Computed values

| crystal | symmetry | method | result |
|---|---|---|---|
| hexagonal Be₉O₆N₂ | P6₃/mmc | DD-RSH-CAM | calculated band gap 7.66 eV |
| triclinic TlGa₃Al₄I₁₆ | P1 | r2SCAN with the gap of HSE06, with independent particles | k (film, λ = 193 nm) 1.15; index of refraction of the film at 193 nm 2.16 |